First-principles data

We ran r²SCAN on La2SeSO6Cl2 [Pm] and found that its avg. distance from Se to its 3 NNs is 1.702 Å and its avg. distance from S to its 3 NNs is 1.546 Å.